Calculated properties

PBEsol gives Mn2PtGe (manganese platinum germanide) in P4/mmm, no. 123 a density of states within about 0.2 eV of the Fermi level of 0.725 states/eV per atom, a mean Fermi velocity of 2.718 10⁵ m/s, a spin polarisation near the Fermi level of -4.46 % and a largest spin moment on one atom of 2.498 μB. vdW-DF2 gives ε-iron a density of states within about 0.2 eV of the Fermi level of 1.429 states/eV per atom and a mean Fermi velocity of 3.337 10⁵ m/s. r2SCAN predicts that GdTi2Mn3 intermetallic in P4/mmm, no. 123 (remark: not the ground state; doubtful) has a density of states within about 0.2 eV of the Fermi level of 1.040 states/eV per atom, a spin polarisation near the Fermi level of -39.50 %, a shear modulus (Hill average) of 35.63 GPa, a Young's modulus (Hill average) of 90.14 GPa, an elastic constant C11 of 88.02 GPa and an elastic constant C12 of 51.46 GPa. TM predicts that ScHgZnAl in F-43m (on the lattice of ScAgZnAl) has a density of states within about 0.2 eV of the Fermi level of 0.276 states/eV per atom and a mean Fermi velocity of 4.810 10⁵ m/s. HSE06 predicts that Pt7Cu intermetallic in Fm-3m, no. 225 has a density of states within about 0.2 eV of the Fermi level of 0.781 states/eV per atom. PBEsol predicts that V3HfCN3 in Amm2, no. 38 has a density of states within about 0.2 eV of the Fermi level of 0.549 states/eV per atom, a shear modulus (Hill average) of 182.3 GPa, a Young's modulus (Hill average) of 454.2 GPa, a Poisson's ratio (Hill average) of 0.246, a longitudinal speed of sound in a polycrystal of 7.954 km/s and a transverse speed of sound in a polycrystal of 4.619 km/s. GFN1-xTB (tight binding) gives ordered Sn0.5Ge3.5C in I-4m2, no. 119 (+2% biaxial strain in the (100) plane, other dimensions held) a density of states within about 0.2 eV of the Fermi level of 0.200 states/eV per atom, an energy relative to the unstrained cell of 8.610 meV/atom and a mean in-plane stress, positive in tension of 3.435 GPa. WC gives ScCo3B2 (scandium cobalt boride) in P6/mmm, no. 191 (+3% uniaxial strain along [11-20], other dimensions held) a density of states within about 0.2 eV of the Fermi level of 0.535 states/eV per atom.